According to PBEsol on HSE06 geometries, the complex formed by interstitial H and Al-site Ti in AlN (charge -2, spin 1, about Cs symmetry, nucleus: Al with 4 N at 1.84 to 1.93 Å, 3.04 Å from the atom with the most spin, mean of 2 alike) has a ²⁷Al quadrupolar coupling constant of -5.67 MHz and a Voronoi atomic spin population ρ of 0.039 electrons.